First-principles data

## Tl2SeCl2Br4 (I4/m), (101)-oriented surface, 11.6 Å film
DFT-PBEsol results
avg. NN distance rNN: 2.651 Å
extent of the slab's atomic coordinates along the surface normal: 8.953 Å
smallest interatomic separation: 2.376 Å

## Pt3La3P2 (Cmcm), (010)-oriented surface, 11.0 Å film
DFT-r2SCAN results
avg. NN distance rNN: 2.632 Å
extent of the slab's atomic coordinates along the surface normal: 8.929 Å
smallest interatomic separation: 2.242 Å

## SrMg4Ga2 (Cmmm), (100) surface, 9.0 Å film
DFT-r2SCAN results
avg. NN distance rNN: 2.772 Å
extent of the slab's atomic coordinates along the surface normal: 6.733 Å
smallest interatomic separation: 2.469 Å

## Zn2AgSc (F-43m), (110)-oriented surface, 6.8 Å film
DFT-r2SCAN results
avg. NN distance rNN: 2.714 Å
extent of the slab's atomic coordinates along the surface normal: 4.944 Å
smallest interatomic separation: 2.680 Å

## Mn2As, (110) film, about 8 Å thick, with Co for the outermost Mn
DFT-PBEsol results
remark: doubtful
avg. NN distance rNN: 2.276 Å
thickness t measured between outermost atomic centres: 5.803 Å
distance from a substituent to the closest unsubstituted atom of the slab: 2.239 Å

## GaNi8Pt2 (C2/m), (110)-oriented surface, 3.5 Å film
DFT-r2SCAN results
avg. NN distance rNN: 2.370 Å
extent of the slab's atomic coordinates along the surface normal: 2.539 Å
smallest interatomic separation: 2.319 Å

## Ba4TeI4 (C2/m), (010)-oriented surface, 4.9 Å film
DFT-PBEsol results
avg. NN distance rNN: 3.336 Å
extent of the slab's atomic coordinates along the surface normal: 4.094 Å
smallest interatomic separation: 3.239 Å

## PdIrHfSc (F-43m), (110)-oriented surface, 6.9 Å film
DFT-r2SCAN results
avg. NN distance rNN: 2.734 Å
extent of the slab's atomic coordinates along the surface normal: 4.897 Å
smallest interatomic separation: 2.626 Å

## HfRb4Te4 (I-42m), (110)-oriented surface, 20.9 Å film
DFT-HSE06 results
avg. NN distance rNN: 3.150 Å
extent of the slab's atomic coordinates along the surface normal: 20.42 Å
smallest interatomic separation: 2.675 Å

## FeLaSi2 (Cmcm), (100)-oriented surface, 8.2 Å film
DFT-r2SCAN results
avg. NN distance rNN: 2.496 Å
extent of the slab's atomic coordinates along the surface normal: 6.941 Å
smallest interatomic separation: 2.274 Å

## Ni4Rh3 (I4/mmm), (101)-oriented surface, 7.8 Å film
DFT-r2SCAN results
avg. NN distance rNN: 2.451 Å
extent of the slab's atomic coordinates along the surface normal: 6.982 Å
smallest interatomic separation: 2.379 Å

## YMg5, (101)-oriented slab, about 13 Å thick ({301} on the underlying tetragonal axes), with Cd for the outermost Mg
DFT-PBEsol results
avg. NN distance rNN: 3.038 Å
thickness t measured between outermost atomic centres: 11.63 Å
distance from a substituent to the closest unsubstituted atom of the slab: 2.880 Å

## Al2CuCo3 (P4mm), (110)-oriented surface, 5.9 Å film
DFT-r2SCAN results
avg. NN distance rNN: 2.429 Å
extent of the slab's atomic coordinates along the surface normal: 4.431 Å
smallest interatomic separation: 2.340 Å

## SnIrSe4 (C2/m), two-dimensional crystal, 2 layers
r2SCAN+D3(BJ) results
avg. NN distance rNN: 2.509 Å
thickness t measured between outermost atomic centres: 8.608 Å
average layer spacing d_avg: 5.630 Å

## PdTa8 (I4/mmm), (100)-oriented surface, 19.3 Å film
DFT-r2SCAN results
avg. NN distance rNN: 2.800 Å
extent of the slab's atomic coordinates along the surface normal: 17.57 Å
smallest interatomic separation: 2.756 Å

## ZnRhY (P-62m), (10-10)-oriented surface, 6.1 Å film
DFT-r2SCAN results
avg. NN distance rNN: 2.666 Å
extent of the slab's atomic coordinates along the surface normal: 4.708 Å
smallest interatomic separation: 2.588 Å